Simulation summary

Compound	Space group	Case	Functional	Result
MgₓZn₁₋ₓSe (x = 0.104)	P6₃mc	statistically disordered mixed crystal	r2SCAN+rVV10	mean nearest neighbour distances (Mg–Se) 2.54 Å; mean nearest neighbour distances (Zn–Se) 2.45 Å
Ti0.625Ir0.375O2	Pbca	random alloy	DFT-r2SCAN	mean nearest neighbour distances (Ti–O) 1.97 Å; mean nearest neighbour distances (Ir–O) 1.99 Å